Calculated properties

CsPbF3 (space group R3c) | GGA-PBEsol | fraction of the positive contribution to thermal expansion canceled by modes with negative Grüneisen parameters at 300 K (PBEsol): 4 %